Calculated properties

CsCrTiF6 in C2 by r2SCAN+U => site-resolved magnetic moment (Cr) 3.12 Bohr magnetons, site-resolved magnetic moment (Ti) 0.72 Bohr magnetons
Ba2CuCl6 in P21/c, no. 14 by r2SCAN+U+rVV10 => site-resolved magnetic moment (Cu) 0.60 Bohr magnetons